Computed values

NdCsTe2 (space group R-3m, No. 166) by r²SCAN+rVV10 => rms displacement along one axis at 0 K (Cs) 0.049 Å, rms displacement along one axis at 0 K (Nd) 0.039 Å, rms displacement along one axis at 0 K (Te) 0.041 Å